DFT results

Q: What does DFT (r2SCAN) give for LaCu2In (Fm-3m)?
A: The density of states N(E) averaged over approximately E<sub>F</sub> ± 0.2 eV is 0.366 states/eV per atom and the average band velocity magnitude at E<sub>F</sub> is 5.865 10⁵ m/s.